Calculated properties

We ran transition-state theory on RPBE with PBEsol's prefactor on a single Ag adatom at an A step (with a square microfacet) of Ru(0001) (remark: the same calculation in r2SCAN+rVV10 missed its lab check on barriers; only a scale, as the barrier is under 3 kT) and found that its rate per path of hopping on the terrace (25 °C) is 9.4e+10 s⁻¹, its rate per path of hopping on the terrace (100 °C) is 1.5e+11 s⁻¹, its rate per path of hopping on the terrace (250 °C) is 2.7e+11 s⁻¹ and its rate per path of hopping on the terrace (400 °C) is 3.8e+11 s⁻¹.
When an isolated Mn adatom at a close-packed step edge of Ni(100) is calculated with transition-state theory on r2SCAN+rVV10 with RPBE's prefactor (remark: this method missed its lab check on barriers), the rate per path of hopping on the terrace (25 °C) is 14000 s⁻¹, the rate per path of hopping on the terrace (100 °C) is 660000 s⁻¹, the rate per path of hopping on the terrace (250 °C) is 5.4e+07 s⁻¹ and the rate per path of hopping on the terrace (400 °C) is 6.3e+08 s⁻¹.